r2SCAN+rVV10 run on amorphous silicon-carbon (85 at.% Si and 15 at.% C, ρ = 2.364 g/cm³) (remark: a learned potential made the glass) finished: modulus of elasticity in tension = 129.536 GPa, bond length (mean) = 2.240 Å, ΔE_f = 0.271 eV atom⁻¹, hydrostatic pressure P = -2.898 GPa
r²SCAN run on Fe0.64B0.23Y0.13 metallic glass (remark: a learned potential made the glass) finished: isochoric specific heat capacity from harmonic phonons at 100 K = 0.235 J/(g K), isochoric specific heat capacity from harmonic phonons at 150 K = 0.324 J/(g K), isochoric specific heat capacity from harmonic phonons at 200 K = 0.377 J/(g K), isochoric specific heat capacity from harmonic phonons at 250 K = 0.411 J/(g K), isochoric specific heat capacity from harmonic phonons at 300 K = 0.433 J/(g K), isochoric specific heat capacity from harmonic phonons at 400 K = 0.459 J/(g K)